Computed values

Formula & Symmetry & Functional & Remark & ΔE$_f$ [eV atom⁻¹] & experimental value \\
\hline
InHfSb & P4/nmm & PBEsol & - & -0.26 & - \\
BaLaZn$_2$In$_2$ & P$\bar{3}$m1 & r²SCAN & - & -0.53 & - \\
WSn$_3$S$_5$Se$_3$ & Pm & HSE06 & doubtful: it includes the strain energy of another functional's geometry & -0.32 & - \\
Ti2MoAl5 & Pmmm & PBEsol & - & -0.35 & - \\
HfZrIr$_4$Ga$_2$ & Cmmm & PBEsol & - & -0.78 & - \\
Rb$_2$BaThSe$_4$ & P2/m & r2SCAN+D3(BJ)+SOC & - & -1.97 & - \\
AgRhS$_2$ & R$\bar{3}$m & SCAN & doubtful: it includes the strain energy of another functional's geometry & -0.49 & - \\
K$_2$Na$_2$SeTe & P4mm & r²SCAN & - & -1.25 & - \\
SnSe2 & I-42d & PET-OMat-S+D3(BJ) (machine-learned potential) & doubtful: it relaxed to a cell whose proportions differ from the given one's by over 8% & -0.30 & SnSe2 (P-3m1): formation enthalpy = -124.7 kJ/mol (298 K) \\
IrRh$_2$Ga$_3$ & P4/mmm & PET-OMat-S (machine-learned potential) & - & -0.57 & - \\
MgHg$_2$Se$_2$Te & Imm2 & r2SCAN+rVV10 & - & -0.53 & - \\
Ga$_2$Se$_3$ & Cm & PET-MAD-S 1.6 (machine-learned potential) & - & -0.70 & Ga2Se3 (phase not stated): formation enthalpy = -406 kJ/mol (298 K, emf cell) \\
Hf$_2$NiS$_4$ & Cm & r2SCAN+rVV10 & - & -1.61 & - \\
TiPdNiGa & F$\bar{4}$3m & PBEsol & - & -0.59 & - \\
MgTaIr$_2$ & P4/mmm & r²SCAN & - & -0.63 & - \\
LiMoOsAl & F$\bar{4}$3m & PET-OMat-S (machine-learned potential) & - & -0.32 & - \\
HgInCl & F$\bar{4}$3m & vdW-DF2 & - & -0.70 & - \\
C$_3$GeSi$_6$ & R3m & PBEsol & - & 0.30 & - \\
CaPtCN & P4/nmm & SCAN & - & -0.53 & - \\
MgHg$_4$STe$_4$ & Imm2 & SOGGA11 & - & -0.41 & - \\
Ga$_2$AlIn$_2$N$_5$ & R3m & TM & - & -0.41 & - \\
W$_2$SeS$_2$Te & Cm & r2SCAN+rVV10 & - & -0.64 & - \\
BaSrC4 & P-1 & optB88-vdW & doubtful: it includes the strain energy of another functional's geometry & -0.20 & - \\
TaIrRhIn & I$\bar{4}$m2 & PBEsol & - & -0.43 & - \\